Computed values

At the r2SCAN level, Ba2SnS3F2 in Pnma shows an average QTAIM atomic volume of Ba of 24.7 Å3, an average QTAIM atomic volume of Sn of 18.1 Å3, an average QTAIM atomic volume of S of 31.8 Å3 and an average QTAIM atomic volume of F of 14.8 Å3.
At the r2SCAN level, Cs2Mo5O16 in C2/c shows an average QTAIM atomic volume of Cs of 36.5 Å3, an average QTAIM atomic volume of Mo of 9.4 Å3 and an average QTAIM atomic volume of O of 15.3 Å3.
According to r2SCAN, PbZn2B2O6 in Pccn has an average QTAIM atomic volume of Pb of 27.4 Å3, an average QTAIM atomic volume of Zn of 10.6 Å3, an average QTAIM atomic volume of B of 1.6 Å3 and an average QTAIM atomic volume of O of 15.8 Å3.
According to r2SCAN, In9Ag2Y3 in Immm has an average QTAIM atomic volume of Y of 18.8 Å3, an average QTAIM atomic volume of Ag of 22.2 Å3 and an average QTAIM atomic volume of In of 26.3 Å3.
According to r²SCAN+rVV10, Tl4CePu3S8 in R-3m has an average QTAIM atomic volume of Tl of 30.5 Å3, an average QTAIM atomic volume of Ce of 20.2 Å3, an average QTAIM atomic volume of Pu of 20.6 Å3 and an average QTAIM atomic volume of S of 28.9 Å3.
According to r2SCAN, Zr8Pd3In in P4/mmm has an average QTAIM atomic volume of Zr of 18.3 Å3, an average QTAIM atomic volume of Pd of 23.6 Å3 and an average QTAIM atomic volume of In of 27.1 Å3.
At the r²SCAN+rVV10 level, C10H12O4 in P-1 shows an average QTAIM atomic volume of C of 9.4 Å3, an average QTAIM atomic volume of H of 6.0 Å3 and an average QTAIM atomic volume of O of 15.7 Å3.
At the r²SCAN+rVV10 level, Sn3ULi2Se6 in C2/m shows an average QTAIM atomic volume of Li of 4.3 Å3, an average QTAIM atomic volume of U of 21.0 Å3, an average QTAIM atomic volume of Sn of 23.2 Å3 and an average QTAIM atomic volume of Se of 34.2 Å3.
According to r²SCAN+U, orthoferrite YFO has an average QTAIM atomic volume of Y of 12.1 Å3, an average QTAIM atomic volume of Fe of 7.3 Å3 and an average QTAIM atomic volume of O of 12.3 Å3.
At the r²SCAN+rVV10 level, KScSe4 in P4/nbm shows an average QTAIM atomic volume of K of 21.2 Å3, an average QTAIM atomic volume of Sc of 10.9 Å3 and an average QTAIM atomic volume of Se of 29.0 Å3.
At the r2SCAN level, CaMg2Ga2 in C2/m shows an average QTAIM atomic volume of Ca of 16.3 Å3, an average QTAIM atomic volume of Mg of 15.2 Å3 and an average QTAIM atomic volume of Ga of 35.2 Å3.
According to r²SCAN+U, PuCa6O8 in Fm-3m has an average QTAIM atomic volume of Ca of 12.1 Å3, an average QTAIM atomic volume of Pu of 15.4 Å3 and an average QTAIM atomic volume of O of 17.0 Å3.
At the r2SCAN level, SnMgLa in P63/mmc shows an average QTAIM atomic volume of La of 26.5 Å3, an average QTAIM atomic volume of Mg of 9.5 Å3 and an average QTAIM atomic volume of Sn of 47.5 Å3.
At the r2SCAN level, IrRu2Sc3 in P-3m1 shows an average QTAIM atomic volume of Sc of 9.8 Å3, an average QTAIM atomic volume of Ru of 21.9 Å3 and an average QTAIM atomic volume of Ir of 24.8 Å3.
According to r2SCAN, potassium bromate (KBrO3) in R3m has an average QTAIM atomic volume of K of 20.4 Å3, an average QTAIM atomic volume of Br of 13.0 Å3 and an average QTAIM atomic volume of O of 17.1 Å3.
According to r2SCAN, ZnCdMg30O32 in P4/mmm has an average QTAIM atomic volume of Mg of 4.5 Å3, an average QTAIM atomic volume of Cd of 12.3 Å3, an average QTAIM atomic volume of Zn of 8.4 Å3 and an average QTAIM atomic volume of O of 14.0 Å3.